Crystal  Symmetry  Case  experiment  Functional  Energy of formation [eV/atom]
Zr3HfN  Pmn21  -  -  DFT-r2SCAN  -0.8
silver trifluoromethanesulfonate  R-3  -  -  r2SCAN+rVV10  -1.4
In2Y3KSe6  C2/m  -  -  DFT-r2SCAN  -1.7
Mn6Ge  P-1  -  -  DFT-r2SCAN  0.0
Os2ErHoB4  P21/m  -  -  r2SCAN+rVV10  -0.7
Ca10O26P6  P-3  -  -  DFT-r2SCAN  -3.1
In3Zn10Au14Li  P1  -  -  DFT-r2SCAN  -0.2
Ir5Nb3  I4/mmm  -  -  DFT-r2SCAN  -0.6
Nb4Ti2N3Cl4F2  C2/m  -  -  r2SCAN+D4  -1.8
Cu2BaSe2  I4/mmm  -  -  DFT-r2SCAN  -1.0
Pd2Ta  C2/m  -  -  DFT-r2SCAN  -0.4
V6B12H  P-62m  no spin  -  DFT-r2SCAN  -0.6
K2NaY2As3O12  I41/acd  -  -  DFT-HSE06  -2.2
Hf2TlSi2Sb2  I4/mmm  -  -  DFT-r2SCAN  -0.4
Co2La2CaSi3O12  I41/acd  -  -  r2SCAN+U  -3.0
V3Mg4AgO12  I-42d  -  -  DFT-r2SCAN  -2.6
3R delafossite CuYO2  -  -  -  r2SCAN+U  -2.7
ordered GeSe0.5S0.5  R3m  -  -  r2SCAN+rVV10  -0.2
Be2TeO5  C2/c  -  -  DFT-r2SCAN  -1.9
InSc2CuS4  P2/m  -  -  r2SCAN+rVV10  -1.5
Al2CoFe  I4/mmm  -  -  DFT-r2SCAN  -0.4
SnTa15GeC14  P3m1  -  -  DFT-r2SCAN  -0.6
ScCsTe2  I-42d  -  -  DFT-r2SCAN  -1.3
B2 ZnAu  Pm-3m  -  formation enthalpy = -46.1 kJ/mol (298 K)  DFT-r2SCAN  -0.2
Pm31ZnN31S  Cm  -  -  HSEsol  -1.6
In3LaS6  P21/m  -  -  DFT-HSE06  -1.1
Ga2Ir2Tm3Ho5  F-43m  -  -  DFT-r2SCAN  -0.7
Ta2GeB2  Pmmn  -  -  DFT-r2SCAN  -0.6
BeZn7TeSe7  P1  -  -  DFT-r2SCAN  -0.8
Nb7PaB8O32  I-42m  -  -  r2SCANh  -2.9
RuCa7O7  P4/nmm  -  -  DFT-r2SCAN  -2.9
MoSc11Bi4S24  Pm  -  -  DFT-r2SCAN  -1.6